Relaxed structures from a DFT study of Si on W's site at the stacking fault on (110) in WSi2 (I4/mmm)

They can include metastable forms and reference structures, such as a clean host or a free molecule. Learned potentials proposed many of the starting structures, and made any amorphous part.

A guest at one site (Si89W43), relaxed in r2SCAN:
132
Lattice="9.0289 0 0 4.4602 7.8503 0 -2.2572 0 24.9182" pbc="T T T"
W 3.38 1.949 1.142
Si 5.628 0.612 1.212
Si 1.107 0.653 1.182
W 7.864 1.946 1.165
Si 5.63 3.285 1.182
Si 10.127 3.269 1.162
Si 3.36 4.585 1.162
Si 7.868 4.565 1.175
W 5.628 5.899 1.165
W 10.126 5.872 1.178
Si 7.892 7.185 1.213
Si 12.378 7.19 1.176
Si 2.265 1.309 3.445
Si 6.773 1.31 3.445
Si 4.488 2.603 3.445
Si 8.999 2.605 3.442
W 2.234 3.919 3.407
W 6.744 3.921 3.443
Si 4.494 5.238 3.442
Si 6.721 6.534 3.445
W 4.464 7.848 3.443
Si 9.001 5.237 3.452
Si 11.234 6.536 3.452
W 8.977 7.847 3.46
Si 1.114 0.643 5.713
Si 5.628 0.643 5.719
W 3.373 1.963 5.712
W 7.89 1.96 5.712
Si 5.636 3.274 5.712
Si 10.152 3.276 5.709
Si 3.342 4.567 5.709
Si 7.857 4.568 5.715
W 5.603 5.883 5.712
W 10.122 5.88 5.712
Si 7.866 7.2 5.719
Si 12.381 7.201 5.714
Si 2.262 1.31 7.981
Si 6.777 1.309 7.982
Si 4.487 2.61 7.981
Si 9.003 2.61 7.98
W 2.232 3.922 7.984
W 6.747 3.922 7.984
Si 4.491 5.234 7.98
Si 9.007 5.234 7.982
Si 6.717 6.534 7.982
Si 11.232 6.534 7.981
W 4.462 7.847 7.984
W 8.977 7.847 7.984
Si 1.143 0.643 10.243
Si 5.656 0.643 10.244
W 3.375 1.959 10.238
W 7.889 1.959 10.237
Si 1.093 3.275 10.242
Si 5.606 3.275 10.243
Si 3.372 4.567 10.242
Si 7.887 4.568 10.243
W 5.605 5.884 10.236
W 10.119 5.884 10.239
Si 3.322 7.2 10.243
Si 7.837 7.2 10.243
Si 3.399 0.643 12.47
Si 7.914 0.643 12.469
W 1.117 1.959 12.474
W 5.632 1.959 12.476
Si 3.349 3.275 12.47
Si 7.864 3.275 12.471
Si 5.63 4.568 12.47
Si 10.143 4.568 12.471
W 3.347 5.884 12.476
W 7.861 5.884 12.474
Si 5.58 7.2 12.469
Si 10.093 7.2 12.47
Si 0.004 1.309 14.732
Si 4.519 1.309 14.731
Si 2.229 2.609 14.731
Si 6.745 2.609 14.733
W 4.489 3.921 14.729
W 9.004 3.922 14.729
Si 2.234 5.233 14.733
Si 6.749 5.233 14.731
Si 4.459 6.534 14.73
Si 8.974 6.533 14.731
W 6.72 7.846 14.729
W 11.234 7.847 14.729
Si -1.144 0.643 17
Si 3.37 0.644 16.994
W 1.114 1.963 17.001
W 5.633 1.96 17.001
Si 3.378 3.274 17
Si 7.894 3.276 17.004
Si 1.084 4.567 17.004
Si 5.599 4.568 16.998
W 3.346 5.883 17.001
W 7.864 5.88 17.001
Si 5.608 7.2 16.993
Si 10.123 7.201 16.998
Si 0.007 1.309 19.268
Si 4.515 1.31 19.268
Si 2.23 2.603 19.268
Si 6.742 2.605 19.271
W 4.487 3.921 19.269
W 9.005 3.92 19.305
Si 2.237 5.238 19.271
Si 6.744 5.237 19.261
Si 4.463 6.535 19.268
Si 8.976 6.537 19.261
W 6.719 7.847 19.252
W 11.235 7.849 19.269
Si 3.37 0.613 21.5
Si -1.151 0.654 21.531
W 5.606 1.946 21.547
Si 3.372 3.286 21.531
Si 5.61 4.565 21.537
W 3.371 5.9 21.547
W 7.868 5.873 21.535
Si 5.635 7.185 21.501
Si 10.121 7.19 21.537
W 1.122 1.95 21.571
Si 7.87 3.27 21.551
Si 1.102 4.586 21.551
W 6.746 0.02 23.815
Si 2.031 0.386 23.816
Si 4.482 1.32 23.815
Si -0.14 1.412 23.815
Si 6.697 2.659 23.815
Si 2.213 2.782 23.815
W 8.997 3.933 23.815
W 4.483 3.957 23.815
Si 2.212 5.304 23.816
Si 6.76 5.282 23.815
Si 8.93 6.545 23.815
Si 4.47 6.568 23.816
